DFT results

* WPt5 (Cmmm), (100) surface, 3.9 Å film: r²SCAN+SOC density of states within about 0.2 eV of the Fermi level 0.791 states/eV per atom
* tetragonal Br2Cl4Cs2V (I4/mmm, tetragonal), (100) face, 11.0 Å thin film: PBEsol density of states within about 0.2 eV of the Fermi level 0.821 states/eV per atom, spin polarisation near the Fermi level 100 %, largest spin moment on one atom 1.099 μB
* AlPt2, thin film exposing the (100) face, film thickness ~11 Å: PBEsol density of states within about 0.2 eV of the Fermi level 0.406 states/eV per atom
* tetragonal AgCu5Pt4 (P4/mmm, tetragonal): LDA density of states within about 0.2 eV of the Fermi level 0.690 states/eV per atom
* orthorhombic Nb8Pd (Fmmm, orthorhombic), (001) face, 20.6 Å thin film: r²SCAN+SOC density of states within about 0.2 eV of the Fermi level 1.015 states/eV per atom
* Pt2W, thin film exposing the (010) face, ~8 Å thick, outermost Pt replaced by Pd: r2SCAN density of states within about 0.2 eV of the Fermi level 0.923 states/eV per atom
* tetragonal Co2Ni (I4/mmm, tetragonal): AM05 density of states within about 0.2 eV of the Fermi level 1.116 states/eV per atom, mean Fermi velocity 3.033 10⁵ m/s, spin polarisation near the Fermi level -71.36 %, largest spin moment on one atom 1.577 μB
* trigonal Co4Fe3Ge2 (P-3m1, trigonal): PBEsol density of states within about 0.2 eV of the Fermi level 0.619 states/eV per atom, spin polarisation near the Fermi level -33.17 %, shear modulus (Hill average) 86.61 GPa, Young's modulus (Hill average) 229.1 GPa, elastic constant C11 371.9 GPa, elastic constant C12 157.6 GPa
* tetragonal GeMoSi (P4/nmm, tetragonal), (100) face, 5.1 Å thin film: LDA density of states within about 0.2 eV of the Fermi level 0.734 states/eV per atom
* monoclinic Ir2La4Rh (C2/m, monoclinic), (001) face, 12.6 Å thin film: v2-sregTM density of states within about 0.2 eV of the Fermi level 0.632 states/eV per atom
* orthorhombic Cu2Zn3 (Fdd2, orthorhombic), (100) face, 6.5 Å thin film: optB88-vdW (remark: doubtful: the cells may differ in a second way, such as a distortion that only some of them made, so their differences needn't come from the stated change) density of states within about 0.2 eV of the Fermi level 0.335 states/eV per atom
* monoclinic MoSe2Te2V (Pm, monoclinic), two-dimensional (2D) nanosheet, 1 layer thick: v2-sregTM density of states within about 0.2 eV of the Fermi level 0.516 states/eV per atom, spin polarisation near the Fermi level -24.14 %, largest spin moment on one atom 0.789 μB